Computed values

InNbC2 in #186, biaxially strained by -3% in the (0001) plane by DFT (PBEsol) => hole conductivity effective mass (directional harmonic mean) 1.079 m_0, energy relative to the unstrained structure 24.77 meV/atom, ⟨σ_∥⟩ (tension positive) -8.806 GPa
ordered Cd0.5Zn0.5Cl2, 2D slab by DFT (PBE) (remark: doubtful) => hole conductivity effective mass (directional harmonic mean) 1.213 m_0
GeSi5 in #51 by r2SCAN meta-GGA => hole conductivity effective mass (directional harmonic mean) 0.202 m_0
Al3PN2 in #36, -4.5% [001] uniaxial strain, lateral dimensions fixed by DFT (PBE) => hole conductivity effective mass (directional harmonic mean) 0.963 m_0, energy relative to the unstrained structure 22.16 meV/atom, σ (uniaxial, tension positive) -11.90 GPa